Crystal, System, Theory, Remark, Result
amorphous HfO2 with 6.7 OH per nm², "reaction [CH3S]* + HfCl4 → Cl* + [CH3S]HfCl3 at a full inhibitor layer of methanethiol (bound by MeSH + OH* → CH3S* + H2O; 3.3 per nm²), 1.19 nm² cell", ωB97M-V//r2SCAN+rVV10, not checked against measurements; one patch of a glass that a learned potential made, energy of the separated products relative to the separated reactants 0.04 eV
α-cristobalite SiO2(101) with 4.9 Cl per nm², "reaction Cl* + RuO4 → RuO4Cl* (bound by one of its O in the place of that Cl), 1.63 nm² cell", ωB97M-V//r2SCAN+rVV10, not checked against measurements; its electronic state is in doubt, "ΔE, separated reactants → adsorbed products 0.39 eV"
bare W(110), "reaction Hf(NMe2)4 → C8H23HfN4* + H* (by C-H scission; Hf(NMe2)4 = tetrakis(dimethylamido)hafnium) at a full inhibitor layer of pentanenitrile (bound by BuCN → C5H8N* + ½ H2; 2.7 per nm²), 1.48 nm² cell", r2SCAN+rVV10, "not checked against measurements; a product has no bond to the surface, and might desorb", "ΔE, separated reactants → adsorbed products -0.04 eV"
pristine (100) surface of TiN, "reaction C4H11O3Si* + H2 → Si(nBu)(OH)3 + H* at a full inhibitor layer of butyltrihydroxysilane (bound by Si(nBu)(OH)3 → SiC4H11O3* + ½ H2; 5.6 per nm²), lateral cell area: 1.78 nm²", rev-vdW-DF2//r2SCAN+rVV10, r2SCAN+rVV10 missed its lab check on layers' densities and losses, "ΔE, separated reactants → adsorbed products 2.40 eV; energy of the separated products relative to the separated reactants 2.70 eV; desorption energy E_des of the gas-phase product 0.29 eV"
pristine Ru(0001), "reaction MoOCl4 → MoOCl3* + Cl*, lateral cell area: 1.01 nm²", r2SCAN+rVV10, not checked against measurements, "ΔE, separated reactants → adsorbed products -5.67 eV"
clean (001) surface of C54-type TiSi2, "reaction C5H4N* + H2O → pyridine + OH* at a full inhibitor layer of pyridine (bound by pyridine → C5H4N* + H*; 3.8 per nm²), lateral cell area: 1.57 nm²", r2SCAN+rVV10, this method missed its lab check on layers' densities and losses; other bonds change too; the slab has a lower form, "ΔE, separated reactants → adsorbed products -1.58 eV; energy of the separated products relative to the separated reactants -0.09 eV; desorption energy E_des of the gas-phase product 1.49 eV"
"Si(100)-(2×1), with one NH2 and one H on each dimer, and every NH2 on the same side of the row", "reaction [C4H9S]* + Ru(tmm)(CO)3 → [C4H9S]Ru(tmm)(CO)2* + CO (Ru(tmm)(CO)3 = tricarbonyl(trimethylenemethane)ruthenium) at a full inhibitor layer of butanethiol (bound by BuSH + NH2* → C4H9S* + NH3; 3.4 per nm²), less one molecule per cell,, 1.18 nm² cell", r2SCAN+rVV10, not checked against measurements, "ΔE, separated reactants → adsorbed products 0.96 eV"
Mo(110) surface covered by half a monolayer of oxygen on triply coordinated sites in a (2×1) pattern, "reaction RuCp2 → Ru(C5H5)* + C5H5* (RuCp2 = bis(cyclopentadienyl)ruthenium), lateral cell area: 1.12 nm²", r2SCAN+rVV10, not checked against measurements, "ΔE, separated reactants → adsorbed products -1.20 eV"
"NiSi(010) (bare, space group Pnma, shortest axis b)", "reaction Hf(NMe2)4 → Hf(NMe2)3* + NMe2* (Hf(NMe2)4 = tetrakis(dimethylamido)hafnium) at a full inhibitor layer of aniline (bound by aniline → C6H6N* + H*; 2.7 per nm²), less one molecule per cell,, lateral cell area: 1.13 nm²", optB88-vdW//r2SCAN+rVV10, not checked against measurements; the slab has a lower form, "ΔE, separated reactants → adsorbed products -1.27 eV"
bare Cu(111), "reaction [C8H18O3P]* + HfCl4 → Cl* + [C8H18O3P]HfCl3* at a full inhibitor layer of octylphosphonic acid (bound by OctPO3H2 → PC8H18O3* + ½ H2; 5.4 per nm²), 1.48 nm² cell", optB88-vdW//r2SCAN+rVV10, not checked against measurements, "ΔE, separated reactants → adsorbed products 1.33 eV"
amorphous MoO3 with 4.1 OH per nm² (a model of molybdenum's native oxide), "reaction Mo(C6H6)2 → Mo(C6H6)* + C6H6, 1.46 nm² cell", rev-vdW-DF2//r2SCAN+rVV10, not checked against measurements; a structure isn't fully relaxed; one patch of a glass that a learned potential made; other bonds change too, energy of the separated products relative to the separated reactants -1.13 eV
"H/Si0.5Ge0.5(100)-(2×1) (two H per dimer, one on each atom)", "reaction RuCp2 → Ru(C5H5)* + C5H5* (RuCp2 = bis(cyclopentadienyl)ruthenium), lateral cell area: 1.22 nm²", optB88-vdW//r2SCAN+rVV10, not checked against measurements; one random arrangement of the alloy; other bonds change too, reaction energy to the adsorbed products relative to the separated reactants (annealed surface) 1.14 eV